r2SCAN with HSE06 band edges gives Si on Zn's site in Cu2ZnSiS4 [Pc] (in the growth that favours it most) (remark: further charges may be stable) a formation energy for EF in the middle of the band gap of 2.19 eV. r2SCAN gives monoclinic V3Mn3Ag2O12 [No. 15] a net magnetic moment μ of 0.7 μ_B/atom. r2SCAN+rVV10 gives a self-trapped electron polaron in orthorhombic Pd3Rb2Se4 [No. 70] (remark: no self-trapped carrier was found) a self-trapping energy of 0.00 eV. r2SCAN+rVV10 with HSE06 band edges gives Se on Zn's site in MgZnSe2 [Pmc21] (remark: further charges may be stable) a (+2/+1) level relative to the valence band maximum of 0.28 eV, a (+2/+1) level's depth below the conduction band minimum of 2.73 eV, a (+1/0) level relative to the valence band maximum of 0.71 eV, a (+1/0) level's depth below the conduction band minimum of 2.29 eV, a (0/-2) level relative to the valence band maximum of 1.80 eV and a (0/-2) level's depth below the conduction band minimum of 1.20 eV.